Simulation summary

When CrTiBr6 (P42/m) is calculated with r²SCAN+U+rVV10, the density is 4.01 g/cm³.

When MgPbSiO<sub>4</sub> (#9) is calculated with PBE, the calculated least direct gap is 4.02 eV.

We ran r²SCAN+U on V<sub>2</sub>Sr<sub>3</sub>P<sub>2</sub>O<sub>6</sub> (#12) and found that its net moment is 0.0 μB per atom.

When Tc<sub>2</sub>YNaO<sub>6</sub> (#26) is calculated with PBE0, the band gap by PBE0 is 3.30 eV.

When ReP<sub>2</sub>O<sub>7</sub> (#4) is calculated with r2SCAN, the volume is 13 Å³ per atom.

When Fe<sub>3</sub>CoMg<sub>2</sub>O<sub>6</sub> (#12) is calculated with r²SCAN+U, the volume is 10 Å³ per atom.

We ran r2SCAN on Os<sub>2</sub>CsO<sub>6</sub> (#227) and found that its volume is 15 Å³ per atom.

When CuLuRaSe<sub>3</sub> (#11) is calculated with r2SCAN, the energy of formation is -1.7 eV per atom.

We ran r2SCAN on Lu<sub>2</sub>CS (#166) and found that its energy of formation is -1.6 eV per atom.

We ran r2SCAN on MgAgAu (P3m1) and found that its bulk modulus is 94 GPa.

We ran r2SCAN on La<sub>3</sub>CaLiGe<sub>3</sub> (#162) and found that its energy of formation is -0.8 eV per atom.

When Co3Fe2F15 (P1) is calculated with r²SCAN+U, the net moment is 0.0 μB per atom.